| Crystal | Space group | Functional | Formation energy [eV atom⁻¹] | experiment |
|---|---|---|---|---|
| theta-Al2O3 | C2/m | r2SCAN0 | -3.37 | Al2O3 (corundum, R-3c): formation enthalpy -1675 kJ/mol |
| AlU3O12H6 | R-3 | r²SCAN | -2.46 | - |
| Be2Ir2U | I4/mmm | r²SCAN | -0.45 | - |
| Sc2AlCrO6 | R3 | r2SCAN+U | -3.37 | - |
| AcOBr | P4/nmm | r2SCAN+D4 | -3.34 | - |
| Cu2GeTe2Se | Cc | r2SCAN+rVV10 | -0.13 | - |
| TlKSeO3 | P6_3 | r²SCAN | -1.22 | - |
| Sn2MgF6 | R3 | rev-vdW-DF2 | -2.72 | - |